- amorphous In-Ga mixed oxide with a molar In-to-Ga ratio of 3:1, O atom (of a hydroxyl; neighbours In at 2.08 Å (which has 5 O), In at 2.19 Å (6 O); H at 0.970 Å; 0.97 Å from the defect) at interstitial H (charge +1; as a hydroxyl; nearest metals In at 2.6 Å, In at 2.6 Å, Ga at 2.8 Å, In at 2.8 Å and In at 3.2 Å): DFT-r2SCAN (remark: such values missed their lab check; a learned potential made the glass; includes a lasting rearrangement of the glass) electric quadrupole coupling constant C_Q of the O-17 nucleus -6.87 MHz, asymmetry ηQ of the quadrupole coupling tensor 0.45
- amorphous InGaZnO4, O atom (bonded to 1 In, 1 Ga and 2 Zn; 3.05 Å from the defect) at an O vacancy (charge +2; the missing O was bonded to 2 Ga and 1 Zn; nearest metals Ga at 2.3 Å, Zn at 2.6 Å, Ga at 3.0 Å, Ga at 3.4 Å and Zn at 3.4 Å): HSE06 on r2SCAN geometries (remark: such values missed their lab check; a learned potential made the glass) electric quadrupole coupling constant C_Q of the O-17 nucleus -1.39 MHz
- amorphous In-Ga-Zn oxide (In:Ga:Zn = 1:3:6), O atom (bonded to 1 Ga and 3 Zn; 2.64 Å from the defect) at interstitial H (charge -1; as a hydroxyl; nearest metals Zn at 2.4 Å, Zn at 2.4 Å, Zn at 2.6 Å, Zn at 2.7 Å and In at 2.7 Å): HSE06 on r2SCAN geometries (remark: such values missed their lab check; a learned potential made the glass; it may ionize in a larger cell; metals trap two of the electrons, and in HSE06 such forms are almost never as stable as charge +1) electric quadrupole coupling constant C_Q of the O-17 nucleus 2.23 MHz
- amorphous In-Ga-Zn oxide (In:Ga:Zn = 10:1:1), O atom (bonded to 3 In and 1 Zn at 1.99 to 2.24 Å), defect-free, quenched sample 4: r2SCAN with semicore states (remark: such values missed their lab check; a learned potential made the glass) electric quadrupole coupling constant C_Q of the O-17 nucleus 1.78 MHz
- amorphous In-Ga-Zn oxide (In:Ga:Zn = 4:1:1), O atom (neighbours In at 2.17 Å (which has 6 O), In at 2.20 Å (6 O), In at 2.35 Å (6 O), In at 2.36 Å (5 O); 3.47 Å from the defect) at an O vacancy holding one H (charge -1; as H on metal; the missing O was bonded to 4 In; nearest metals In at 1.8 Å, In at 2.0 Å, In at 2.6 Å, In at 2.8 Å and In at 3.4 Å): LAK on r2SCAN geometries (remark: such values missed their lab check; a learned potential made the glass; it may ionize in a larger cell; metals trap two of the electrons, and in HSE06 such forms are almost never as stable as charge +1) electric quadrupole coupling constant C_Q of the O-17 nucleus 2.05 MHz, asymmetry ηQ of the quadrupole coupling tensor 0.75
- amorphous In-Zn mixed oxide with a molar In-to-Zn ratio of 1:3, O atom (of a hydroxyl; neighbours Zn at 2.05 Å (which has 4 O), In at 2.21 Å (6 O), Zn at 2.25 Å (5 O); H at 0.989 Å; 0.99 Å from the defect) at interstitial H (charge -1; as a hydroxyl; nearest metals Zn at 2.0 Å, Zn at 2.2 Å, Zn at 2.6 Å, In at 2.6 Å and Zn at 2.7 Å): HSE06 on r2SCAN geometries (remark: such values missed their lab check; a learned potential made the glass; it may ionize in a larger cell; metals trap two of the electrons, and in HSE06 such forms are almost never as stable as charge +1) electric quadrupole coupling constant C_Q of the O-17 nucleus -4.41 MHz, asymmetry ηQ of the quadrupole coupling tensor 0.30
- non-crystalline In–Ga–Zn oxide with [In]:[Ga]:[Zn] = 2:2:1, O atom (bonded to 1 In, 1 Ga and 1 Zn; 2.83 Å from the defect) at interstitial H (charge -1; as H on metal; nearest metals Ga at 1.7 Å, Zn at 1.8 Å, Zn at 2.7 Å, Ga at 3.0 Å and Ga at 3.1 Å): DFT-r2SCAN (remark: such values missed their lab check; a learned potential made the glass; usually not the lowest form at this charge) electric quadrupole coupling constant C_Q of the O-17 nucleus 4.67 MHz, asymmetry ηQ of the quadrupole coupling tensor 0.89
- amorphous In2O3, O atom (bonded to 4 In; 3.34 Å from the defect) at an O vacancy (charge 0; the missing O was bonded to 3 In; nearest metals In at 1.8 Å, In at 1.8 Å, In at 2.5 Å, In at 3.4 Å and In at 3.7 Å): DFT-r2SCAN (remark: such values missed their lab check; a learned potential made the glass) electric quadrupole coupling constant C_Q of the O-17 nucleus -1.88 MHz, asymmetry ηQ of the quadrupole coupling tensor 0.26